Calculated properties

| crystal | symmetry | method | mixing energy relative to Be2CdSe3 and Mg2CdSe3 in the Cc structure [meV atom⁻¹] |
|---|---|---|---|
| MgBe3Cd2Se6 | P1 | HSE | 22.20 |